Calculated properties

a film of Pnma IrSi(011) on P-42_1m AgYTe2(101) was studied in r²SCAN+rVV10 (remark: this method failed a lab check: work of separation), where its work of separation equals 1.18 J/m².

Within r²SCAN+rVV10, Pbam Y4C5(010) on R-3m Bi(01-15) is found to have a work of separation of 1.46 J/m², a shortest distance across of 2.33 Å and a contact potential of -0.87 eV.